Computed values

We ran r2SCAN with semicore states on a Zn atom (bonded to 4 O at 1.96 to 2.02 Å) in amorphous ternary oxide containing indium and zinc in a mole ratio of 1 to 5 (defect-free, quenched sample 6) (remark: such values missed their lab check; a learned potential made the glass) and found that its quadrupole coupling C_Q of ⁶⁷Zn is -13.3 MHz.

We ran LAK on r2SCAN geometries on a Zn atom (bonded to 4 O; 3.20 Å from the defect) at interstitial H (charge +1; as a hydroxyl; nearest metals In at 2.6 Å, Zn at 2.6 Å, In at 2.7 Å, In at 2.7 Å and In at 3.0 Å) in amorphous ternary oxide containing indium and zinc in a mole ratio of 2 to 1 (remark: such values missed their lab check; a learned potential made the glass; includes a lasting rearrangement of the glass) and found that its quadrupole coupling C_Q of ⁶⁷Zn is 19.3 MHz.

When a Zn atom (bonded to 4 O; 3.49 Å from the defect) at an O vacancy holding two H (charge 0; as two H on metals; the missing O was bonded to 3 Ga; nearest metals Ga at 1.8 Å, Ga at 2.1 Å, Ga at 2.2 Å, Zn at 3.4 Å and Ga at 3.5 Å) in amorphous Ga-Zn oxide (Ga:Zn = 2:1) is calculated with LAK on r2SCAN geometries (remark: such values missed their lab check; a learned potential made the glass), the quadrupole coupling C_Q of ⁶⁷Zn is -15.7 MHz.

We ran r2SCAN with semicore states on a Zn atom (bonded to 5 O at 1.96 to 2.33 Å) in a-In–Ga–Zn–O with cation ratio In:Ga:Zn = 1:2:1 (defect-free, quenched sample 6) (remark: such values missed their lab check; a learned potential made the glass) and found that its quadrupole coupling C_Q of ⁶⁷Zn is 9.1 MHz.

We ran HSE06 on r2SCAN geometries on a Zn atom (bonded to 4 O; 3.71 Å from the defect) at an O vacancy holding two H (charge 0; as two H on metals; the missing O was bonded to 4 Zn; nearest metals Zn at 1.6 Å, Zn at 1.8 Å, Zn at 2.3 Å, Zn at 2.6 Å and Zn at 3.4 Å) in amorphous ternary oxide containing gallium and zinc in a mole ratio of 1 to 2 (remark: such values missed their lab check; a learned potential made the glass) and found that its quadrupole coupling C_Q of ⁶⁷Zn is 16.3 MHz.

We ran LAK on r2SCAN geometries on a Zn atom (bonded to 5 O at 1.96 to 2.35 Å) in amorphous ternary oxide containing indium and zinc in a mole ratio of 1 to 2 (defect-free, quenched sample 4) (remark: such values missed their lab check; a learned potential made the glass; the sign means little, as η is near 1) and found that its quadrupole coupling C_Q of ⁶⁷Zn is 16.0 MHz.

We ran LAK on r2SCAN geometries on a Zn atom (bonded to 4 O at 1.92 to 2.02 Å) in a-In–Ga–Zn–O with cation ratio In:Ga:Zn = 1:3:6 (defect-free, quenched sample 5) (remark: such values missed their lab check; a learned potential made the glass) and found that its quadrupole coupling C_Q of ⁶⁷Zn is 24.1 MHz.

We ran LAK on r2SCAN geometries on a Zn atom (bonded to 4 O at 1.94 to 2.07 Å) in amorphous Ga-Zn oxide (Ga:Zn = 1:5) (defect-free, quenched sample 6) (remark: such values missed their lab check; a learned potential made the glass; the sign means little, as η is near 1) and found that its quadrupole coupling C_Q of ⁶⁷Zn is -16.2 MHz.